Crystal  Space group  System  Method  Result
Hf2Si  I4/mcm, no. 140  [110] axis strained uniaxially by +1%  AM05  DOS near E_F (about ±0.2 eV) 0.402 states/eV per atom; energy difference ΔE with respect to the unstrained lattice 1.331 meV per atom; uniaxial stress σ (positive in tension) 2.365 GPa
ZrNbN2  Pmmn, no. 59  -  LDA  DOS near E_F (about ±0.2 eV) 0.399 states/eV per atom
Zn5Cu4  I4/mmm, no. 139  pressure: 4 GPa  LDA  DOS near E_F (about ±0.2 eV) 0.208 states/eV per atom
Zr4AuGe  I422, no. 97  -  OFR2  DOS near E_F (about ±0.2 eV) 1.151 states/eV per atom
ScZr2MgN  P4/mmm, no. 123  -  rSCAN  DOS near E_F (about ±0.2 eV) 0.444 states/eV per atom
Co2AlSi2  P-3m1, no. 164  under biaxial strain of -0.75% in the (10-10) plane  LDA  DOS near E_F (about ±0.2 eV) 0.289 states/eV per atom
Ti3MoSi2  Fmm2, no. 42  [010] axis strained uniaxially by +2%  HSE06  DOS near E_F (about ±0.2 eV) 0.583 states/eV per atom; energy difference ΔE with respect to the unstrained lattice 5.290 meV per atom; uniaxial stress σ (positive in tension) 5.675 GPa
Ga4NP2Sb  R3m, no. 160  keeping the Ga4NP2As lattice  PBEsol  DOS near E_F (about ±0.2 eV) 0.165 states/eV per atom
In4NP2Sb  P-4m2  -  TPSS  DOS near E_F (about ±0.2 eV) 0.114 states/eV per atom
CoGe2N2S2  C2/m, no. 12  pressure: 2 GPa  r²SCAN+rVV10  DOS near E_F (about ±0.2 eV) 0.328 states/eV per atom
HfNi2B2  I4/mmm  -  HSE12+SOC  DOS near E_F (about ±0.2 eV) 0.307 states/eV per atom
Sr4Pt  P2/m, no. 10  -  PBEsol  DOS near E_F (about ±0.2 eV) 0.662 states/eV per atom; Voigt–Reuss–Hill shear modulus 8.33 GPa; aggregate Young's modulus Y (VRH) 21.33 GPa; Poisson's ratio from the Hill-averaged bulk and shear moduli 0.280; longitudinal sound velocity v_l (polycrystalline) 2.562 km/s; S-wave velocity of the polycrystalline material 1.416 km/s